Computed values

PBEsol run on Bi2CaSrO6 [R3], (10-10) in-plane biaxial strain of -1.5% (remark: without LO-TO splitting) finished: top zone-centre optical mode = 601 cm-1
LDA run on C11b Cr2Al [I4/mmm], +2% uniaxial strain along [100], other dimensions held (remark: without LO-TO splitting) finished: top zone-centre optical mode = 396 cm-1
PBEsol run on ordered W1.5Mo1.5Pt [P-4m2] (remark: without LO-TO splitting) finished: top zone-centre optical mode = 228 cm-1
r2SCAN run on GaAl6P4As3 [R3m], +1% biaxial strain in the (11-20) plane (remark: without LO-TO splitting) finished: top zone-centre optical mode = 463 cm-1
r2SCAN run on CaAgRbH4 [I4mm], constrained to the RbKCaH4 lattice (remark: without LO-TO splitting) finished: top zone-centre optical mode = 1463 cm-1
MACE-MPA-0 (machine-learned potential) run on ordered TiZn0.75Hg0.25 [I4/mmm] (remark: without LO-TO splitting) finished: top zone-centre optical mode = 261 cm-1
HSE06 run on SnGa2Rh2 [P-3m1] (remark: without LO-TO splitting) finished: top zone-centre optical mode = 227 cm-1
PBEsol run on Pd2Ta [Immm], (001) in-plane biaxial strain of +2.4% (remark: without LO-TO splitting) finished: top zone-centre optical mode = 209 cm-1
r2SCAN run on Cu2LiNaBr4 [I222] (remark: doubtful: it relaxed to a cell whose proportions differ from the given one's by over 8%; without LO-TO splitting) finished: top zone-centre optical mode = 314 cm-1
r2SCAN run on In2CuAg3 [Pm], applied [001]–[010] shear of +0.75% (remark: without LO-TO splitting) finished: top zone-centre optical mode = 173 cm-1
r2SCAN run on InAu3 [Pmmn], (001) in-plane biaxial strain of +1.5% (remark: without LO-TO splitting) finished: top zone-centre optical mode = 145 cm-1
HSE06 run on W3Si4 [I4/mmm] (remark: without LO-TO splitting) finished: top zone-centre optical mode = 454 cm-1
HSE06 run on Zn3Au [Pm-3m] (remark: without LO-TO splitting) finished: top zone-centre optical mode = 173 cm-1
PBEsol run on CdHg4Zn3Se8 [R3m] (remark: without LO-TO splitting) finished: top zone-centre optical mode = 221 cm-1
PET-MAD-S 1.6 (machine-learned potential) run on Hg4PbSe2Te3 [I-4m2] (remark: without LO-TO splitting) finished: top zone-centre optical mode = 147 cm-1
PBEsol run on ZnCdSSe [P3m1] (remark: without LO-TO splitting) finished: top zone-centre optical mode = 326 cm-1
PBEsol run on CuLaSi3 [I4mm] (remark: without LO-TO splitting) finished: top zone-centre optical mode = 355 cm-1
PET-OMat-S (machine-learned potential) run on Sn3CuBa [I4mm] (remark: without LO-TO splitting) finished: top zone-centre optical mode = 162 cm-1
r²SCAN+D3(BJ)-ATM run on Ga3GeCN3 [Pm], at 4.5 GPa (remark: without LO-TO splitting) finished: top zone-centre optical mode = 780 cm-1
PBEsol run on AlCuW [Imma] (remark: without LO-TO splitting) finished: top zone-centre optical mode = 560 cm-1
r²SCAN+D3(BJ) run on HfZrSe2Te2 [C2/m], -1.6% biaxial strain in the (100) plane (remark: without LO-TO splitting) finished: top zone-centre optical mode = 237 cm-1
r2SCAN run on TlCu4Mg [F-43m] (remark: without LO-TO splitting) finished: top zone-centre optical mode = 290 cm-1
HSE06 run on AlFeCo2 [P4/mmm] (remark: without LO-TO splitting) finished: top zone-centre optical mode = 351 cm-1
PBEsol run on SrAu2Sn2 [P21/m] (remark: without LO-TO splitting) finished: top zone-centre optical mode = 171 cm-1
r2SCAN run on Cs3BrI2 [P-3m1] (remark: without LO-TO splitting) finished: top zone-centre optical mode = 84 cm-1
PBEsol run on ordered Sn0.25Si0.75 [R-3m] (remark: without LO-TO splitting) finished: top zone-centre optical mode = 475 cm-1
r²SCAN+D4 run on barium aluminate [Ama2] (remark: without LO-TO splitting) finished: top zone-centre optical mode = 951 cm-1
BEEF-vdW run on Zr3V2Zn [P4/mmm], on the lattice of Zr3Ti2Zn (remark: without LO-TO splitting) finished: top zone-centre optical mode = 233 cm-1
r2SCAN run on CoIrZrMg [F-43m] (remark: without LO-TO splitting) finished: top zone-centre optical mode = 313 cm-1
r²SCAN+D3(BJ) run on Ca3PBr3 [Pm-3m] (remark: without LO-TO splitting) finished: top zone-centre optical mode = 235 cm-1
HISS run on V2CO [I41/amd] (remark: without LO-TO splitting) finished: top zone-centre optical mode = 700 cm-1
GAM run on AgTi2 [I4/mmm], uniaxial strain ε = +1% along [100] (remark: without LO-TO splitting) finished: top zone-centre optical mode = 305 cm-1